reaction Ir(MeCp)(chd)* → Ir(chd)* + (MeCp)* on Ir(111) precovered with 3.7 NH per nm², 1.61 nm² cell, chd: 1,3-cyclohexadiene / optB88-vdW//rev-vdW-DF2 (remark: the same calculation in rev-vdW-DF2 missed its lab check on clean surfaces' barriers; the search may have missed a lower arrangement of the layer; any barrier to entering the layer is left out; DFT didn't follow the whole path) / transition-state energy relative to the gas-phase reactant: -0.03 eV
reaction Rh(C2H4)2(Cp)* → Rh(cyclo[CCHCHCHCH])(C2H4)2* + H* on Rh(111) precovered with 5.1 H per nm², 1.57 nm² cell / optB88-vdW//rev-vdW-DF2 (remark: the same calculation in rev-vdW-DF2 missed its lab check on clean surfaces' barriers; any barrier to entering the layer is left out) / transition-state energy relative to the gas-phase reactant: -0.74 eV
detachment of acac from SiH3 in SiH3OC(CH3)(CHC(CH3)(O))* on Mo(110), with both fragments remaining adsorbed, acac: acetylacetonate / rev-vdW-DF2 (remark: this method missed its lab check; it probably has a faster way to split) / transition-state energy relative to the gas-phase reactant: -4.18 eV
surface step Al(Me-amd)(CH3)2(ads) → Al(Me-amd)(CH3)(ads) + CH3(ads) on the Al/Sc termination of Al3Sc(111), Me-amd: N,N'-dimethylacetamidinate / RPBE//rev-vdW-DF2 / transition-state energy relative to the gas-phase reactant: 0.85 eV
the reaction Ru(cymene)(tmm)* → Ru(cyclo[C(CH(CH3)2)CHCHC(CH2)CHCH])(tmm)* + H* on Ru(0001) precovered with 10.1 H per nm², 1.59 nm² cell, cymene: p-cymene, tmm: trimethylenemethane / optB88-vdW//rev-vdW-DF2 (remark: the same calculation in rev-vdW-DF2 missed its lab check on clean surfaces' barriers; the search may have missed a lower arrangement of the layer; any barrier to entering the layer is left out) / transition-state energy relative to the gas-phase reactant: -0.98 eV
SiH2Cl2* dissociation to SiHCl2* + H* over Br-precovered (8.8 nm⁻²), Si-terminated C54-TiSi2(111), 1.36 nm² cell / rev-vdW-DF2 (remark: this method missed its lab check on clean surfaces' barriers; the layer has a lower arrangement that the search missed; the surface itself rearranges; counts from the reactant's rearranged layer; the top may be too high, as its layer is in a higher form than the reactant's; the search may have missed a lower arrangement of the layer; may include a further rebuilding of the surface; the layer is metastable) / transition-state energy relative to the gas-phase reactant: 1.51 eV
decomposition of MoOCl4* to MoOCl3* + Cl* over silicon-terminated tetragonal MoSi2(112) with preadsorbed molybdenum (19.4 atoms/nm²), 1.24 nm² cell / rev-vdW-DF2 (remark: this method missed its lab check on clean surfaces' barriers; the saddle has no imaginary mode on a rigid slab; an earlier saddle may be higher) / transition-state energy relative to the gas-phase reactant: -7.70 eV
the reaction SiF3I* → SiF3* + I* on Si-terminated NbSi2(10-12) / RPBE//rev-vdW-DF2 / transition-state energy relative to the gas-phase reactant: 0.50 eV
surface dissociation step SiClF3* + * → SiF3* + Cl* on Ni/Si-terminated NiSi(111) / RPBE//rev-vdW-DF2 / transition-state energy relative to the gas-phase reactant: 0.83 eV
reaction AlH(CH3)2* → AlH(CH3)* + CH3* on Al/Ni-terminated NiAl(110) precovered with 8.5 CO per nm², 0.94 nm² cell / optB88-vdW//rev-vdW-DF2 (remark: the same calculation in rev-vdW-DF2 missed its lab check on clean surfaces' barriers; any barrier to entering the layer is left out) / transition-state energy relative to the gas-phase reactant: -0.47 eV